First-principles data

one Cu atom adsorbed on two W monolayers grown pseudomorphically on Ta(110) | transition-state theory on r2SCAN+rVV10 (remark: not checked against measurements; the added element's arrangement is assumed) | single-path hopping rate in the most favorable direction at 25 °C: 380000 s⁻¹ | single-path hopping rate in the most favorable direction at 100 °C: 6.9e+06 s⁻¹ | single-path hopping rate in the most favorable direction at 250 °C: 1.9e+08 s⁻¹ | single-path hopping rate in the most favorable direction at 400 °C: 1.2e+09 s⁻¹
single Ru adatom on the W_0.75Ta_0.25 top layer of W(110) | transition-state theory on RPBE with r2SCAN+rVV10's prefactor (remark: not checked against measurements; the added element's arrangement is assumed) | single-path hopping rate in the most favorable direction at 25 °C: 2.3e-07 s⁻¹ | single-path hopping rate in the most favorable direction at 100 °C: 0.0015 s⁻¹ | single-path hopping rate in the most favorable direction at 250 °C: 33 s⁻¹ | single-path hopping rate in the most favorable direction at 400 °C: 8400 s⁻¹
a single Ru adatom on Ru(0001) with Cr in a quarter of its top layer | transition-state theory on PBEsol (remark: not checked against measurements; functionals disagree on its spin; the added element's arrangement is assumed) | single-path hopping rate in the most favorable direction at 25 °C: 0.00037 s⁻¹ | single-path hopping rate in the most favorable direction at 100 °C: 0.57 s⁻¹ | single-path hopping rate in the most favorable direction at 250 °C: 2500 s⁻¹ | single-path hopping rate in the most favorable direction at 400 °C: 250000 s⁻¹
lone rhodium adatom on otherwise adsorbate-free β-Si3N4(0001) | transition-state theory on HSE06//r2SCAN+rVV10 with r2SCAN+rVV10's prefactor (remark: the same calculation in r2SCAN+rVV10 missed its lab check on barriers; the surface is metastable, as it has a lower form) | single-path hopping rate in the most favorable direction at 25 °C: 1.2e-20 s⁻¹ | single-path hopping rate in the most favorable direction at 100 °C: 4.5e-14 s⁻¹ | single-path hopping rate in the most favorable direction at 250 °C: 1.4e-06 s⁻¹ | single-path hopping rate in the most favorable direction at 400 °C: 0.020 s⁻¹
isolated Cu(ads) on biaxially strained Rh(111) (ε = −1.5%, compressive) | transition-state theory on PBEsol (remark: not checked against measurements; only a scale, as the barrier is under 3 kT) | single-path hopping rate in the most favorable direction at 250 °C: 1.5e+11 s⁻¹ | single-path hopping rate in the most favorable direction at 400 °C: 2.7e+11 s⁻¹
one adsorbed W atom on an Cu(111) substrate | transition-state theory on PBEsol with r2SCAN+rVV10's prefactor (remark: the same calculation in r2SCAN+rVV10 missed its lab check on barriers; only a scale, as the barrier is under 3 kT) | single-path hopping rate in the most favorable direction at 25 °C: 4.3e+11 s⁻¹ | single-path hopping rate in the most favorable direction at 100 °C: 5.2e+11 s⁻¹ | single-path hopping rate in the most favorable direction at 250 °C: 6.6e+11 s⁻¹ | single-path hopping rate in the most favorable direction at 400 °C: 7.5e+11 s⁻¹
single Cu adatom on the Mo_0.75Sn_0.25 top layer of Mo(110) | transition-state theory on PBEsol with r2SCAN+rVV10's prefactor (remark: not checked against measurements; the added element's arrangement is assumed) | single-path hopping rate in the most favorable direction at 25 °C: 4.8 s⁻¹ | single-path hopping rate in the most favorable direction at 100 °C: 1100 s⁻¹ | single-path hopping rate in the most favorable direction at 250 °C: 550000 s⁻¹ | single-path hopping rate in the most favorable direction at 400 °C: 1.7e+07 s⁻¹
one adsorbed Ru atom on an Os(0001) substrate | transition-state theory on r2SCAN+rVV10 (remark: this method missed its lab check on barriers; functionals disagree on its spin) | single-path hopping rate in the most favorable direction at 25 °C: 22000 s⁻¹ | single-path hopping rate in the most favorable direction at 100 °C: 950000 s⁻¹ | single-path hopping rate in the most favorable direction at 250 °C: 7e+07 s⁻¹ | single-path hopping rate in the most favorable direction at 400 °C: 7.5e+08 s⁻¹
a single Mo adatom on bare TaC(100) | transition-state theory on RPBE with r2SCAN+rVV10's prefactor (remark: the same calculation in r2SCAN+rVV10 missed its lab check on barriers) | single-path hopping rate in the most favorable direction at 25 °C: 1.2e+08 s⁻¹ | single-path hopping rate in the most favorable direction at 100 °C: 7.7e+08 s⁻¹ | single-path hopping rate in the most favorable direction at 250 °C: 6.6e+09 s⁻¹ | single-path hopping rate in the most favorable direction at 400 °C: 2.2e+10 s⁻¹
isolated Cu adatom on the bare GaAs(110) surface | transition-state theory on rev-vdW-DF2 with r2SCAN+rVV10's prefactor (remark: the same calculation in r2SCAN+rVV10 missed its lab check on barriers; the adatom is metastable, as it's lower once it enters or rearranges the surface) | single-path hopping rate in the most favorable direction at 25 °C: 9.2e+10 s⁻¹
isolated In adatom on the bare TiN(100) surface | transition-state theory on RPBE with r2SCAN+rVV10's prefactor (remark: the same calculation in r2SCAN+rVV10 missed its lab check on barriers; the program warned about an electronic state) | single-path hopping rate in the most favorable direction at 25 °C: 8.5e+08 s⁻¹ | single-path hopping rate in the most favorable direction at 100 °C: 3.6e+09 s⁻¹ | single-path hopping rate in the most favorable direction at 250 °C: 1.9e+10 s⁻¹ | single-path hopping rate in the most favorable direction at 400 °C: 4.7e+10 s⁻¹
Al adatom (single) on Al(111), top layer Al_3Ge in composition | transition-state theory on RPBE with r2SCAN+rVV10's prefactor (remark: not checked against measurements; the added element's arrangement is assumed) | single-path hopping rate in the most favorable direction at 25 °C: 5.5e+10 s⁻¹ | single-path hopping rate in the most favorable direction at 100 °C: 1.3e+11 s⁻¹